At the r²SCAN level, Mn substituting for In at the P core of the full 60° dislocation in InP (space group F-43m, no. 216) (Burgers vector 1/2⟨110⟩, line along ⟨110⟩, glide plane (111), core structure: glide set, with a 5/7 ring and a single period, one defect per 16.7 Å of line) shows a nearest-neighbor distance of Mn at the dislocation core, charge state +2 of 2.39 angstrom, a Löwdin Q(Mn), core site, charge state +2 of 1.06 e, a Hirshfeld-projected atomic moment of manganese at the dislocation core for defect charge +2 of 4.01 Bohr magnetons, a lowest-energy site to core center distance (q = +2) of 1.6 angstrom and an excess Voronoi cell volume in the defect-free core at its preferred segregation site (charge state +2) of -2.5 %.